Computed values

When MgCdGe2As4 [No. 1] is calculated with SevenNet-l3i5+D3(BJ) (machine-learned potential), the highest zone-centre vibration of the computed cell is 289.8 cm⁻¹ and the energy relative to the I-4 order is -0.655 meV/atom. When the strontium tungsten oxide Sr2W3O8 [No. 12] (-3.6% biaxial strain in the (010) plane) is calculated with DFT (PBEsol), the volume is 13 Å³ per atom. When the manganese selenide Mn3Se4 [No. 227] is calculated with PBEsol+SOC, the density of states within about 0.4 eV of the Fermi level is 0.511 states/eV per atom, the largest spin moment on one atom is 3.930 μB and the largest orbital moment on one atom, in size is 0.025 μB. When Ti2CoRuSi2 [R3m] is calculated with HSE06 hybrid DFT, the formation energy is -0.3 eV per atom. We ran DFT (PBEsol) on paramontroseite vanadium dioxide (+2% uniaxial strain along [001], other dimensions held) and found that its density of states within about 0.4 eV of the Fermi level is 0.517 states/eV per atom, its spin polarisation near the Fermi level is 87.49 %, its largest spin moment on one atom is 0.778 μB, its energy relative to the unstrained cell is 1.516 meV/atom and its uniaxial stress, positive in tension is 2.194 GPa. We ran r2SCAN+rVV10 on the tungsten titanium molybdenum selenide WTiMo2Se8 [No. 44] and found that its volume is 21 Å³ per atom. When cerium monosilicide (CeSi) [No. 62] (+1.6% uniaxial strain along [010]) is calculated with rMS-RPBEl, the calculated band gap is 0.0 eV. Measurements on unstrained CeSi (FeB type, Pnma) find a band gap of 0 eV (a metal, no gap). When fct iron platinum (+1.5% shear strain between [110] and [001]) is calculated with PBEsol+DMFT, the largest lasting moment of a d shell in the paramagnet is 2.662 μB and the largest instantaneous moment of a d shell is 2.866 μB. When AgAlSe2O8 [No. 12] is calculated with HSE06 hybrid DFT, the calculated smallest direct gap is 3.985 eV. When La6CuAuAl6Si4 [No. 189] (+3% biaxial strain in the (0001) plane) is calculated with r2SCAN meta-GGA, the density of states within about 0.4 eV of the Fermi level is 0.454 states/eV per atom, the energy relative to the unstrained cell is 13.55 meV/atom and the mean in-plane stress, positive in tension is 2.962 GPa. When Ba2MnTeO6 [No. 225] is calculated with MS2, the net magnetic moment is 0.5 μB per atom. When Sr2GaSiAs [P21/m] is calculated with DFT-LDA (remark: doubtful: it includes the strain energy of another functional's geometry), the formation energy is -0.7 eV per atom. We ran PET-OMat-S (machine-learned potential) on Pd2PtAuZn intermetallic [No. 63] and found that its shear modulus (Hill average) is 44.49 GPa, its Young's modulus (Hill average) is 122.2 GPa, its Poisson's ratio (Hill average) is 0.373, its longitudinal speed of sound in a polycrystal is 3.910 km/s, its transverse speed of sound in a polycrystal is 1.760 km/s and its elastic Debye temperature is 237.0 K. When Cr3Ni5 intermetallic [No. 65] is calculated with optPBE-vdW (remark: doubtful), the net magnetic moment is 0.3 μB per atom. We ran DFT-LDA on SnCd2S2Se [I4mm] (-0.75% biaxial strain in the (110) plane) and found that its density of states within about 0.2 eV of the Fermi level is 0.159 states/eV per atom. We ran r2SCAN+D3(BJ) on the tungsten vanadium sulfide W3VS8 [No. 187] and found that its net magnetic moment is 0.1 μB per atom.